According to HSE06 hybrid DFT, a (110)-oriented surface of YScPt2 in Fm-3m (4.8 Å film) (remark: doubtful: it includes the strain energy of another functional's geometry) has a surface energy per unit area of 1.01 J/m2.

At the HSE06 hybrid DFT level, a (001)-oriented surface of CaMgS2 in Cmcm (13.7 Å film) shows a surface energy per unit area of 0.30 J/m2.

At the MACE-MPA-0 (machine-learned potential) level, a (100)-oriented surface of ThRh2B2C in I4/mmm (7.7 Å film) shows a surface energy per unit area of 1.92 J/m2.

According to PET-OMat-S (machine-learned potential), the (11-20) surface of CdZn4Se2Te3 in R3m (4.2 Å film) has a surface energy per unit area of 0.14 J/m2.